Simulation summary

cadmium(II) selenide (CdSe) (#136), [110]–[001] shear strain: +2.4%; HSE06 (remark: without LO-TO splitting); top optical phonon 190 cm-1
ZrMo4 (R-3m); HSE06; lowest optical phonon at the zone centre (negative if imaginary) 191.6 cm⁻¹